Relaxed structures from a DFT study of the aqueous cleavage of the Al-O bond of AlCl2(H2O)-OAl(OH)2(H2O) (a cluster model of Al2O3) by H2O2 (keeping its O-O bond); 3 further explicit waters

They can include metastable forms and fragments. Learned potentials proposed many of the starting structures.

The reactants' complex (2 Al, 2 Cl, 14 H and 10 O atoms, singlet), relaxed in B3LYP-D4 in a continuum of water:
28
pbc="F F F"
O 2.475 -0.684 -0.684
Al 1.209 0.221 0.098
O 1.527 1.665 1.011
O 0.537 -1.06 1.21
O -0.075 0.616 -1.097
Al -0.461 -0.14 -2.677
O -0.8 -1.826 -2.366
Cl -2.171 0.902 -3.499
Cl 1.246 0.111 -3.991
O 1.72 -3.256 -0.921
O 0.371 -3.118 -0.428
O -0.743 2.304 2.3
O -1.772 2.342 -0.213
O -1.372 -0.302 2.763
H 2.879 -0.346 -1.496
H 2.312 1.689 1.576
H -0.233 -0.833 1.842
H 0.371 -1.93 0.738
H -1.019 -2.398 -3.116
H -0.763 1.301 -0.767
H 2.077 -2.322 -0.858
H -0.112 -2.668 -1.197
H -0.687 3.053 2.911
H 0.169 2.166 1.923
H -2.675 1.989 -0.239
H -1.542 2.418 0.746
H -1.252 -0.568 3.688
H -1.218 0.676 2.743

The products' complex (2 Al, 2 Cl, 14 H and 10 O atoms, singlet), relaxed in B3LYP-D4 in a continuum of water:
28
pbc="F F F"
O -3.362 -0.165 1.943
Al -1.968 -0.472 0.974
O -1.262 -2.045 1.191
O -0.602 0.682 1.269
O -2.363 -0.214 -0.787
Al 0.505 1.559 -2.264
O 0.95 1.655 -0.562
Cl 2.241 1.472 -3.54
Cl -0.791 3.212 -2.791
O 0.129 -1.123 -2.762
O -0.548 0.12 -2.46
O 1.29 -0.022 2.885
O 0.896 -2.182 -0.48
O 2.613 -0.235 0.516
H -3.804 0.693 1.888
H -1.824 -2.831 1.15
H 0.081 0.435 1.983
H -0.061 1.082 0.505
H -1.613 -0.091 -1.514
H 1.286 2.504 -0.235
H 0.392 -1.485 -1.857
H -3.15 0.29 -1.052
H 1.952 -0.114 2.157
H 1.627 0.685 3.457
H 0.139 -2.18 0.157
H 1.566 -1.575 -0.095
H 2.134 0.494 0.049
H 3.547 -0.15 0.274

An intermediate (2 Al, 2 Cl, 14 H and 10 O atoms, singlet), relaxed in B3LYP-D4 in a continuum of water:
28
pbc="F F F"
O 0.815 2.597 0.055
Al 0.082 1.142 0.668
O -0.984 1.154 2.041
O 1.397 -0.028 1.14
O -0.724 0.415 -0.774
Al 0.011 -0.064 -2.332
O 0.386 -2.411 1.239
Cl 0.503 -2.171 -2.274
Cl -1.347 0.389 -3.936
O 1.38 2.205 -2.528
O 1.581 0.762 -2.46
O -1.968 -1.362 2.176
O 3.363 0.191 -0.516
O -2.955 -0.784 -0.291
H 1.46 3.074 0.595
H -1.711 1.791 2.061
H 1.085 -0.995 1.208
H 2.226 -0.006 0.545
H -0.507 -2.167 1.589
H -1.636 -0.011 -0.589
H 1.255 2.451 -1.565
H 0.243 -2.624 0.301
H -1.651 -0.426 2.288
H -2.41 -1.61 3.002
H 3.826 -0.633 -0.731
H 2.793 0.392 -1.305
H -3.723 -0.193 -0.244
H -2.789 -1.078 0.639

An intermediate (2 Al, 2 Cl, 14 H and 10 O atoms, singlet), relaxed in B3LYP-D4 in a continuum of water:
28
pbc="F F F"
O -0.558 0.979 1.349
Al -1.213 -0.69 0.537
O -1.749 -2.403 -0.326
O -2.246 0.297 -0.781
O 0.202 -0.632 -0.698
Al 1.088 0.744 -1.663
O -0.483 1.248 -2.338
Cl 2.363 -0.749 -2.706
Cl 2.173 2.596 -2.692
O 1.648 1.299 0.013
O 2.414 2.498 0.26
O 0.003 -1.684 1.705
O -2.614 -0.846 1.638
O 2.427 -0.685 1.692
H -1.161 1.737 1.321
H -2.633 -2.729 -0.087
H -2.891 0.935 -0.439
H -1.649 0.776 -1.464
H -0.521 2.096 -2.798
H 0.715 -1.451 -0.724
H 0.308 1.269 0.925
H 2.538 2.852 -0.654
H 0.958 -1.357 1.75
H -0.3 -1.831 2.614
H -2.469 -0.577 2.554
H -1.678 -2.472 -1.292
H 3.074 -1.265 1.263
H 2.254 0.043 1.042

An intermediate (2 Al, 2 Cl, 14 H and 10 O atoms, singlet), relaxed in B3LYP-D4 in a continuum of water:
28
pbc="F F F"
O 1.461 2.646 -1.003
Al 0.43 1.662 -0.033
O 1.36 0.793 1.271
O -1.024 2.301 0.705
O -0.231 0.382 -1.114
Al -1.289 -1.056 -0.76
O -1.521 -1.686 0.883
Cl -2.724 -1.563 -2.327
Cl 0.351 -2.58 -1.348
O -2.608 0.443 -0.058
O -3.482 -0.004 0.993
O 2.748 -1.186 0.299
O 1.093 0.133 -3.362
O -0.288 -0.341 2.879
H 1.943 3.381 -0.603
H 1.97 0.059 0.924
H -1.028 2.612 1.62
H -2.095 1.23 0.349
H 0.287 0.29 -1.975
H -1.316 -2.619 1.031
H -2.97 -0.798 1.302
H 0.767 0.355 1.982
H 3.429 -0.899 -0.33
H 2.077 -1.651 -0.247
H 1.464 -0.765 -3.385
H 1.865 0.722 -3.377
H -0.771 -0.877 2.194
H 0.102 -0.985 3.49

An intermediate (2 Al, 2 Cl, 14 H and 10 O atoms, singlet), relaxed in B3LYP-D4 in a continuum of water:
28
pbc="F F F"
O -1.147 1.815 0.804
Al -0.016 0.722 1.609
O -0.72 -0.257 2.879
O 1.484 1.552 1.978
O 0.315 -0.489 0.31
Al -0.13 -0.849 -1.49
O -1.705 -1.758 -0.874
Cl 1.273 -2.668 -1.383
Cl -0.753 -1.167 -3.654
O 1.231 1.49 -2.75
O 1.483 0.261 -2.047
O -1.069 0.86 -1.52
O -2.096 -2.226 1.653
O 3.028 1.055 -0.178
H -0.997 2.769 0.869
H -1.088 0.155 3.672
H -1.721 -3.073 1.94
H 1.942 1.348 2.806
H -1.832 -1.974 0.112
H 0.888 -1.213 0.609
H 0.323 1.706 -2.433
H -2.089 -2.474 -1.403
H -1.194 1.34 -0.61
H -1.907 0.887 -2.008
H -1.609 -1.53 2.175
H 2.096 0.565 -1.27
H 3.497 1.863 -0.438
H 2.511 1.29 0.643

The products' complex (2 Al, 2 Cl, 14 H and 10 O atoms, singlet), relaxed in B3LYP-D4 in a continuum of water:
28
pbc="F F F"
O -0.643 -1.909 0.815
Al 0.658 -2.714 -0.116
O 0.35 -2.186 -1.798
O 0.804 -4.424 0.157
O 2.179 -1.857 0.181
Al 0.344 1.518 -0.529
O -1.425 2.267 -0.326
Cl 1.304 3.212 0.702
Cl 0.718 2.495 -2.56
O -0.656 0.057 -1.473
O -1.941 -0.32 -0.939
O 0.086 0.56 1.149
O -1.661 3.589 1.944
O 1.954 0.511 -0.746
H -1.049 -2.356 1.571
H -0.189 -0.876 -1.71
H 0.784 0.673 1.812
H 0.005 -4.966 0.18
H -1.686 -0.953 -0.207
H -1.61 2.773 0.522
H -2.101 4.452 1.885
H 2.534 -1.847 1.081
H -0.171 -0.42 1.133
H -2.099 1.558 -0.39
H -0.229 -2.732 -2.348
H -0.708 3.794 1.982
H 2.375 0.538 -1.619
H 2.073 -0.437 -0.354

The reactants' complex (2 Al, 2 Cl, 14 H and 10 O atoms, singlet), relaxed in B3LYP-D4 in a continuum of water:
28
pbc="F F F"
O 1.802 1.155 2.207
Al 0.601 1.324 0.946
O 0.599 2.77 -0.05
O -1.002 0.986 1.61
O 0.819 0.014 -0.282
Al -0.224 -1.399 -0.994
O -0.078 -2.259 0.733
Cl -1.638 -3.072 -1.671
Cl 1.696 -2.368 -1.845
O -0.81 2.173 -2.187
O -2.15 2.131 -1.659
O -0.443 -0.416 -2.672
O 1.821 -1.569 2.401
O -1.788 -0.39 -0.364
H -1.621 0.108 0.523
H 0.425 3.633 0.35
H -1.049 0.552 2.474
H -0.258 2.473 -1.392
H 1.714 -0.043 -0.655
H 0.661 -2.004 1.378
H -2.183 1.242 -1.235
H -0.213 -3.217 0.786
H -0.48 0.581 -2.575
H 0.215 -0.617 -3.356
H 1.62 -1.831 3.312
H 1.882 -0.577 2.417
H 2.684 1.529 2.076
H -2.602 -0.912 -0.276
